{"formula": "gas-phase dissociative electron attachment e⁻ + ZrCpH3 → ZrH3 + Cp⁻", "xc": "B2GP-PLYP-D3(BJ)//ωB97X-D3(BJ)", "remark": "not checked against measurements", "Eth (thermochemical, 0 K) [eV]": 3.02}
{"formula": "H_i in a-In-Ga-Zn-O (In:Ga:Zn = 2:1:1)", "case": "charge state -1, present as –OH, cation shell of O: Ga (2.06 Å), In (2.12 Å), Zn (2.21 Å), second O neighbor of H at 1.88 Å", "xc": "r²SCAN", "remark": "a learned potential made the glass; this method's wavenumbers just missed their lab check", "harmonic wavenumber of the O–H stretching mode [cm⁻¹]": 3440, "O–H bond length [angstrom]": 0.980, "Bader atomic charge of H [e]": 0.59}
{"formula": "amorphous InGaZnO4 (a-InGaZnO4)", "case": "Ga atom (bonded to 4 O at 1.81 to 1.91 Å), undefected host, quenched structure no. 4", "xc": "r2SCAN with semicore states", "remark": "such values missed their lab check; a learned potential made the glass", "C_Q(⁷¹Ga) [MHz]": -13.4}
{"formula": "the Rh vacancy on Al-terminated CsCl-type RhAl(100)", "case": "ideal cut, lowest-energy termination", "xc": "RPBE", "remark": "not checked against measurements; uses lower magnetic states in which it wasn't relaxed; this ideal face wouldn't be stable in equilibrium", "effective formation energy for the stoichiometric composition of the bulk at 300 °C, relative to that bulk [eV]": -0.17}
{"formula": "formation of GaF2 and CH3F from GaF3 and CH3 via gas-phase abstraction", "xc": "ωB97X-D3(BJ)", "ΔSr(T = 298 K, P = 1 bar) [J/(mol K)]": 13.8, "ΔZPE_rxn [kJ mol⁻¹]": 18.2}
{"formula": "Ti2InN", "sg": "P63/mmc", "case": "r2SCAN structure", "xc": "r2SCAN with spin–orbit coupling + Boltzmann transport with a constant mean free path", "remark": "the same calculation in r2SCAN missed its lab check", "ordinary Hall effect (OHE) coefficient in a weak a-axis magnetic field at 295 K (negative for electrons) [×10⁻¹⁰ m³/C]": -3.22, "low-field ordinary Hall coefficient RH at 295 K for B ∥ c [×10⁻¹⁰ m³/C]": -3.18, "direction-averaged ordinary low-field Hall coefficient RH at 295 K (negative for electrons) [×10⁻¹⁰ m³/C]": -3.21}
{"formula": "interstitial H in non-crystalline Ga-Zn oxide of metal ratio Ga:Zn = 5:1", "case": "mean across sites", "xc": "DD-PBE0 + transition-state theory with r2SCAN prefactors", "remark": "a learned potential made the glass; not checked against measurements", "log10(k/s⁻¹) for the lowest-barrier M–H → hydroxyl conversion at 100 °C, q = -1": -3.9, "log10(k/s⁻¹) for the lowest-barrier M–H → hydroxyl conversion at 250 °C, q = -1": 1.0, "log10(k/s⁻¹) for the lowest-barrier M–H → hydroxyl conversion at 400 °C, q = -1": 3.8}
{"formula": "CH3C + O → CH2C + OH reaction with all species adsorbed on Ni(111)", "xc": "rev-vdW-DF2", "remark": "not checked against measurements", "reaction energy E_rxn, non-interacting separate adsorbates [eV]": 0.46}